a-InGaZnO4 cooled at a rate of 3 × 10¹² K/s, In atom (with a share of the trapped electrons; neighbours O at 2.11, 2.21 and 2.39 Å; nearest metal Ga at 2.97 Å; 1.5 Å from the defect) at an O vacancy (charge 0; the missing O was bonded to 1 In, 1 Ga and 2 Zn; nearest metals In at 1.5 Å, Ga at 1.8 Å, Zn at 2.2 Å, Zn at 2.7 Å and Ga at 3.5 Å); HSE06 ΔSCF on r2SCAN geometries (remark: not checked against measurements; a learned potential made the glass; includes a lasting rearrangement of the glass); In 3d XPS binding energy shift vs. the mean over In atoms in the defect-free film: -0.35 eV
excess La atom in non-crystalline Ta36Si14N50, atom relaxed after insertion at the largest voids, unweighted mean over sites; r2SCAN (remark: this method missed its lab check; a learned potential made the glass; other atoms move most in some hops; the glass settled further at some sites; single hops understate the barrier to diffusion); lowest hopping barrier (single jump): 3.43 eV; E_sol(TS) of the lowest-barrier hop, ref. bulk La: 1.94 eV
clean cobalt (0001) surface, reaction Ru(EtCp)2 → Ru(EtCp)* + EtCp* (Ru(EtCp)2 = bis(ethylcyclopentadienyl)ruthenium) at a full inhibitor layer of (dimethylamino)trimethylsilane (bound by SiMe3(NMe2) → SiC5H14N* + ½ H2; 2.0 per nm²), less one molecule per cell,, A = 1.47 nm², P = 10 Pa; transition-state theory on rev-vdW-DF2//r2SCAN+rVV10 (remark: not checked against measurements; from a constrained structure, not a true saddle; the product can fall back, so it assumes a further step that takes 1 s; with estimated vibrations); log10 of the net rate per site in s⁻¹ at 150 °C, ignoring competing reactions: -0.1; log10 of the net rate per site in s⁻¹ at 250 °C, ignoring competing reactions: -0.3; log10 of the net rate per site in s⁻¹ at 350 °C, ignoring competing reactions: -0.8
NbS (space group P-6m2), r2SCAN structure; LAK; v_F (Fermi-surface average): 6.21 ×10⁵ m/s
OH-terminated amorphous Al2O3 (7.2 OH nm⁻²), F atom (bonded to Xe, and to Al of the surface) of intact adsorbed XeF2, adsorbate coverage of 0.90 per nm²; PBEsol ΔSCF on r2SCAN+rVV10 geometries (remark: its lab check passed, but had no case like this; one small patch, and a learned potential made the glass; the surface is metastable, as it has a lower form; at best metastable, as a reacted form is lower; less sure, as electrons probably drifted into a level that the hole pulls down); F 1s BE (vs. E_vac of the adsorbate-free surface, one-point calibration to experiment): 690.93 eV
H-covered Ge(001)-2×1, with one C atom as the first atom's partner in its dimer, reaction H* + H* → H2(g) (recombinative desorption) at neighbouring atoms of two dimers in one row (Ge-H and Ge-H), 2.56 nm² cell; rev-vdW-DF2//r2SCAN+rVV10 (remark: r2SCAN+rVV10 missed its lab check on barriers); activation energy barrier (E_a): 1.36 eV; reverse reaction barrier relative to the adsorbed product state: 0.28 eV
atomic H adlayer on Co/Si-terminated CoSi(100), in-plane cell area 1.17 nm²; RPBE//rev-vdW-DF2 (remark: not checked against measurements); adlayer formation energy per adsorbate at 20.5/nm², with gas-phase H2 as the reference state: 0.01 eV
exit-channel complex of the gas-phase MoCl5 + Al(CH3)3 → Mo(CH3)Cl4 + Al(CH3)2Cl ligand exchange, calculated as a doublet; ωB97X-D3(BJ); ΔS with respect to the free reactants at 298 K and 1 bar: -186.5 J/(mol K); d(Cl–Al) of the additional bond between the reactants: 2.33 angstrom; order of the additional chlorine-aluminum bond between the two reacting species from Mayer analysis: 0.55; sum of Hirshfeld atomic charges Σq over the fragment from reactant 1: 0.02 e; sum of atomic spin populations over the first reactant: 1.03
(010) 180° DW in polar Pca21-phase HfO2, with the tetragonal pattern kept and the polar layers in register; HSE06 on r2SCAN+rVV10 geometries (remark: not checked against measurements); calculated band gap E_g (of a single domain, on the supercell's k-mesh): 6.12 eV; calculated band gap E_g (with the walls, on the supercell's k-mesh): 6.01 eV; valence-band offset relative to a single domain: 0.13 eV; CBM relative to the single-domain CBM: 0.03 eV
wurtzite Zn0.67Mg0.33O with Li on 8.33% of the cation sites and compensating vacancies on 4.17% of the O sites, stress-free, one quasi-random Zn28Mg16Li4O46 cell; PBEsol (remark: not checked against measurements); a-axis lattice constant: 3.258 angstrom; c-axis lattice constant: 5.167 angstrom
(10-13) symmetric tilt boundary about the [1-210] axis in hexagonal close-packed Ru; RPBE (remark: the same calculation in r2SCAN missed its lab check); GB energy: 0.698 J/m^2
hydroxylated m-ZrO2(-111), bridging OH coverage 4.5 nm⁻², reaction O-H* + Mo(MeCp)(CO)2(NO) → O-Mo(CO)2(NO)* + MeCpH (Mo(MeCp)(CO)2(NO) = dicarbonyl(methylcyclopentadienyl)(nitrosyl)molybdenum), A = 1.33 nm² per cell; HSE06-D3(BJ)//r2SCAN+rVV10 (remark: r2SCAN+rVV10 missed its lab check on barriers); activation barrier from the adsorbed state: 1.13 eV; transition-state level, with the zero of energy at the separated reactants: -0.09 eV
the gas-phase dissociative electron attachment e⁻ + InH2(NHMe) → InH2 + NHMe⁻; PBE0-D3(BJ)//ωB97X-D3(BJ) (remark: not checked against measurements); 0 K thermochemical threshold energy: 2.55 eV
planar-constrained hexagonal h-AlN with 33.3% of the cations replaced by In, pinned to the wurtzite polymorph's (0001) surface mesh, biaxial in-plane strain of -3%, cation disorder from a single Al32In16N48 SQS; r2SCAN (remark: not checked against measurements); a-axis lattice constant: 3.150 angstrom; c-axis lattice constant: 5.819 angstrom
beta-trisilicon tetranitride, chromium on the silicon site, charge -1, spin 3/2, about Cs symmetry, nucleus: Si with 4 N at 1.68 to 1.76 Å, 3.0 Å from the atom with the most spin, mean of 2 alike; DD-PBE0 on HSE06 geometries; spin-up minus spin-down electron count in the atom's Voronoi cell: 0.007 electrons
CH2CH* + O* → C2H2* + OH* on Rh(211); harmonic transition-state theory on rev-vdW-DF2 (remark: this method missed its lab check on barriers); 200 °C forward rate constant per site at unit coverages, log10(k/s⁻¹): 2.1; 300 °C forward rate constant per site at unit coverages, log10(k/s⁻¹): 3.9; 400 °C forward rate constant per site at unit coverages, log10(k/s⁻¹): 5.2; log10(k_rev/s⁻¹) at 300 °C, per site at unit coverages: -1.3
MoO2(acac)2 adsorbed on Mo(110) precovered with 24.0 B per nm², 1.75 nm² cell, acac: acetylacetonate; rev-vdW-DF2 (remark: this method missed its lab check on clean surfaces; a ligand has nearly left the adsorbed molecule; the search may have missed a lower arrangement of the layer); chemisorption or physisorption energy (negative if bound): -2.97 eV
amorphous SiC:H dielectric whose H atomic fraction is 42% (represented by Si40C44H60), reaction Si-Si + HCl → Si-Cl + H-Si of one molecule with one Si-Si bond, at one 2.49 Å bond picked for a low product, with the attacked Si bonded to 1 H, 2 C and 1 Si, and the leaving Si to 3 C and 1 Si at angles of 98°, 107° and 135° to the bond; r2SCAN on r2SCAN+rVV10 geometries (remark: barely checked against measurements; the glass is a bond-switching model; probably about 0.2 eV too low, to judge by coupled cluster on molecules; the highest of 3 saddles); barrier height ΔE‡ relative to the infinitely separated molecule and glass: 2.51 eV; activation energy relative to the molecule's lowest-energy state next to the bond: 1.91 eV
Mo-site Si in the (112)[1-10] symmetric tilt GB of MoSi2 (C11b), number of solute atoms per unit GB area = 1.22 nm⁻²; PBEsol + Landauer transport (remark: the same calculation in r2SCAN missed its lab check on pure metals' clean boundaries; may not be converged; sensitive to the cell, as the crystal has few channels); added area-specific resistance vs. the undoped boundary: 6.5 fΩ m²; specific resistance (resistance × area): 20.2 fΩ m²; electron reflection coefficient R (mean): 74.4 %; Landauer conductance per unit cross-sectional area: 0.03691 ×10¹⁵ S/m²
methylated amorphous SiO2 (a model of SiOCH), with 2.8 Si-CH3 and 1.4 OH per nm², reaction C8H18O3P* + H2 → OctPO3H2 + H* at a full inhibitor layer of octylphosphonic acid (bound by OctPO3H2 + OH* → PC8H18O3* + H2O; 0.7 per nm²), 1.45 nm² cell; rev-vdW-DF2//r2SCAN+rVV10 (remark: r2SCAN+rVV10 missed its lab check on layers' densities and losses; crowded by its periodic images; one patch of a glass that a learned potential made; the slab may have a lower form); activation barrier from the adsorbed state: 1.47 eV; transition-state level, with the zero of energy at the separated reactants: 1.36 eV
AlIr (space group Pm-3m), interstitial phosphorus (P_i) diffusion, highest-energy transition state of 3D migration, P with 3 Al and 2 Ir neighbors, host Al off-site; r2SCAN (remark: the real crystal is probably full of vacancies, unlike this ideal one); q_Bader(P): -0.81 e; P Bader volume: 13.9 Å3
Cu/Cl/Cu sandwich with fcc (111) leads and an Cl coverage of 12 atoms/nm², bottom-to-top order, close-packed directions parallel, both leads aligned; r2SCAN (remark: an idealized interface); Q_Bader/A of the Cl: -6.3 e/nm²
anatase-type TiO2 with Ti-site co-doping by 1 Gd and 1 Ta per 8 formula units, most stable arrangement identified, P1 cell fully relaxed at 0 GPa, ideal anatase axis convention with a ≤ b; LDA (remark: not checked against measurements; the cell is polar, so this may be a frozen ferroelectric's response; includes local shifts around the defects); ionic polarization P_ion (nominal charges): 5.8 μC/cm2
reaction Ir(acac)* → Ir* + acac* on Ir(111), acac: acetylacetonate; RPBE//rev-vdW-DF2; E_a from the adsorbed reactant: 1.36 eV